First-principles data

Calculations on orthorhombic CsRbPdBr5F (space group Imm2, no. 44) with rev-vdW-DF2 yield a m_e* of 0.59 m_0.
Calculations on In2Ga4AlAs7 (space group Imm2) with DFT-PBE (remark: doubtful: the gap is so narrow that the bands may be inverted) yield a m_e* of 0.02 m_0.
Calculations on tetragonal Ba2ZrTiO6 (space group P4/mmm, no. 123) (pressure: 10 GPa) with DFT-PBE (remark: doubtful) yield a m_e* of 0.67 m_0.
Measurements on unstrained SiC (15R, R3m) find an electron mass of 1 m_e. With GFN1-xTB (tight binding), we obtain for 15R-SiC (space group R3m) (+1.2% biaxial strain in the (0001) plane) a m_e* of 0.56 m_0.
Calculations on TaSbO5 (space group Pm) with DFT (LDA) yield a m_e* of 0.49 m_0.
Calculations on monoclinic ordered Mg0.125Zn0.875O (space group Pm, no. 6) (uniaxial strain ∥ [010]: -1.6%) with DFT (LDA) yield a m_e* of 0.18 m_0.
Calculations on monoclinic Sc3SbSe3Te3 (space group Cm, no. 8) with DFT-PBEsol (remark: doubtful) yield a m_e* of 0.83 m_0.
With PBE+D2, we obtain for MoSeTe (space group Imm2) (Imm2 order with 65% unlike pairs) a m_e* of 0.56 m_0.
With GLLB-SC, we obtain for rock-salt strontium selenide (space group Fm-3m, no. 225) (uniaxial strain ∥ [001]: +2.4%) (remark: doubtful) a m_e* of 0.42 m_0.
Calculations on calcite-type InBO3 (space group R-3c) (-1.5% biaxial strain in the (10-10) plane) with DFT-PBEsol yield a m_e* of 0.44 m_0.
Measurements on ZnO (wurtzite, P63mc) find an electron mass of 0.28 m_e (isotropic). Calculations on cubic zinc oxide (space group F-43m, no. 216) with DFT-PBEsol yield a m_e* of 0.11 m_0.
Calculations on rhombohedral ScBi2FeO6 (space group R3, no. 146) with LDA+U (remark: not the ground state; doubtful) yield a m_e* of 3.07 m_0.
Calculations on monoclinic HfZr2TiO8 (space group Pm, no. 6) (uniaxial strain ∥ [001]: -1%) with DFT-PBEsol yield a m_e* of 1.12 m_0.
Calculations on RuFe3C4 (space group R3) (-0.75% biaxial strain in the (11-20) plane) with DFT (LDA) (remark: doubtful: the gap is so narrow that the bands may be inverted) yield a m_e* of 1.30 m_0.
Calculations on orthorhombic Pb2CdWO6 (space group Imm2, no. 44) with DFT (r2SCAN) yield a m_e* of 1.86 m_0.
With rev-vdW-DF2, we obtain for tetragonal Sr3HfZr2O9 (space group P4/mmm, no. 123) (uniaxial strain ∥ [001]: +2%) a m_e* of 0.50 m_0.
Calculations on monoclinic ordered Ta1.5Nb0.5O5 (space group Pm, no. 6) ((001) plane strained biaxially by -3.6%) with DFT-PBEsol (remark: doubtful) yield a m_e* of 0.82 m_0.
Calculations on TiSiO4 (space group I41md) (-0.75% biaxial strain in the (100) plane) with DFT-PBE yield a m_e* of 1.94 m_0.
Calculations on monoclinic hafnium oxide (space group P2_1/c, no. 14) ((010) plane strained biaxially by -1%) with DFT (LDA) yield a m_e* of 1.16 m_0.
Calculations on tetragonal calcium peroxide (space group I4/mmm, no. 139) (in the SrO2 lattice) with DFT-PBEsol yield a m_e* of 0.97 m_0.
With DFT-PBEsol, we obtain for orthorhombic InGaAlP3 (space group Imm2, no. 44) (remark: doubtful) a m_e* of 0.17 m_0.
With DFT-PBEsol, we obtain for tetragonal Sr2HfTiO6 (space group P4/mbm, no. 127) (remark: doubtful) a m_e* of 0.64 m_0.
With WC, we obtain for tetragonal Ba4CdO5 (space group I4/mmm, no. 139) a m_e* of 0.51 m_0.
Calculations on cubic CsRbHfI6 (space group F-43m, no. 216) with DFT-PBEsol (remark: doubtful) yield a m_e* of 0.90 m_0.
Calculations on monoclinic Ti3SiO8 (space group C2/m, no. 12) (in the Sn3SiO8 lattice) with DFT-PBE (remark: doubtful) yield a m_e* of 1.08 m_0.
Calculations on tetragonal strontium zinc oxide (space group P4/mmm, no. 123) with DFT (r2SCAN) yield a m_e* of 0.12 m_0.
With DFT (r2SCAN), we obtain for tetragonal Ge2HfZrO6 (space group P4mm, no. 99) a m_e* of 0.52 m_0.
Calculations on trigonal Mg2CdZnS4 (space group P3m1, no. 156) (in the Mg2CdZnSe4 lattice) with PW91 yield a m_e* of 0.19 m_0.
Calculations on rhombohedral ScInO3 (space group R32, no. 155) ((0001) plane strained biaxially by +2%) with mBJ (remark: doubtful: the differences between the cells may be largely numerical noise or rounding) yield a m_e* of 0.48 m_0.
With rVV10, we obtain for monoclinic SnGe7SSe7 (space group Pm, no. 6) (uniaxial strain ∥ [001]: +1.5%) (remark: doubtful) a m_e* of 0.32 m_0.
With DFT-PBE, we obtain for Al2TaNbN4O2 (space group P1) (-0.8% uniaxial strain along [100]) a m_e* of 3.30 m_0.
With DFT-PBE, we obtain for Rb2O (space group R-3m) (remark: doubtful: the gap is so narrow that the bands may be inverted) a m_e* of 0.31 m_0.